DFT results

Task: estimate the HSE06 result for a vacant silicon site (Va(Si)) in alpha-quartz SiO2 (charge -1, spin 1/2, about C1 symmetry, nucleus: O with 2 Si at 1.61 Å, 2.5 Å from the atom with the most spin) (remark: this charge is never the stable one).
Answer: ¹⁷O HFC principal value A_ii (lowest in magnitude) -11.2 MHz, intermediate-magnitude principal value of the ¹⁷O hyperfine tensor -11.4 MHz, ¹⁷O principal hyperfine coupling constant (largest in magnitude) -34.7 MHz and A_iso^core(¹⁷O) 5.88 MHz

Task: estimate the r²SCAN on r²SCAN+rVV10 geometries result for a surface Co atom (bonded to 9 Co, and to 3 C of the adsorbate; 0.3 Å above the adsorbate-free surface's top heavy atom) beside intact adsorbed hexafluorobutadiene on clean Co(0001) (coverage 1.19 per nm²).
Answer: ground-state Bader charge of Co 0.10 e, Bader charge on core-ionised Co, counting the hole's positive charge 0.02 e, ground-state local spin moment of Co 1.24 μ_B and local spin moment m_s(Co) with the core hole present 0.19 μ_B

Task: estimate the r²SCAN+rVV10 result for (3-aminopropyl)triethoxysilane adsorbed on amorphous HfO2 with 6.7 OH per nm² (coverage 0.42 per nm², intact) (remark: one small patch, and a learned potential made the glass).
Answer: minimum N-Hf distance between adsorbate N and surface Hf 2.42 Å, shortest O-H···O hydrogen bond length, from surface H to acceptor O 1.87 Å, maximum change in Si–O bond length upon adsorption 0.023 Å, maximum change in C–O bond length upon adsorption 0.019 Å and maximum change in Si–C bond length upon adsorption -0.015 Å

Q: What does r²SCAN-D4/SMD//B3LYP-D4 give for water-mediated B–F bond cleavage in aqueous [B(OH)F2–F]⁻ (3 further explicit waters, in pure water, dissociative path) (remark: this method missed its lab check; no saddle was found, so a constrained structure stands in for it)?
A: The Gibbs energy of the first transition state relative to the separated reactants (B-F breaks, 25 °C) is 81.0 kJ/mol.